crystal	space group	system	method	result
Cu₂TlAlSe₄	Aem2, no. 39	-	LDA	DOS within ~0.4 eV of E_F 0.178 states/eV per atom
BaHg2	Imma	-	PBEsol	DOS within ~0.4 eV of E_F 0.687 states/eV per atom
Mg₂Mo₄NiRh₅	I4/mmm, no. 139	-	PBEsol	DOS within ~0.4 eV of E_F 0.670 states/eV per atom
ordered Hf₀.₅Zr₀.₅C	P6₃/mmc, no. 194	-	revTPSS	DOS within ~0.4 eV of E_F 0.189 states/eV per atom
Ba₂SrY₃Ag₃Sn₃	Imm2, no. 44	-1% biaxial strain in the (100) plane	PBEsol	DOS within ~0.4 eV of E_F 0.594 states/eV per atom; strain energy 1.363 meV per atom; average in-plane stress (tensile positive) -0.759 GPa
Co₂PtNi₈	C2/m, no. 12	-	optPBE-vdW	DOS within ~0.4 eV of E_F 1.335 states/eV per atom; spin polarization ratio near the Fermi energy -59.50 %; max. atomic spin moment m_s 1.726 μ_B
NbRu₃O₈	C2/m, no. 12	at 10 GPa	BEEF-vdW	DOS within ~0.4 eV of E_F 0.715 states/eV per atom
Ga	R-3m, no. 166	-2.25% biaxial strain in the (0001) plane, other dimensions held	PBEsol	DOS within ~0.4 eV of E_F 0.253 states/eV per atom; average in-plane stress (tensile positive) -3.229 GPa